First-principles data

CrNiKF6 (No. 216) was studied in r2SCAN+U+rVV10, where its density equals 3.67 g/cm³ and its energy above competing phases equals 22 meV/atom.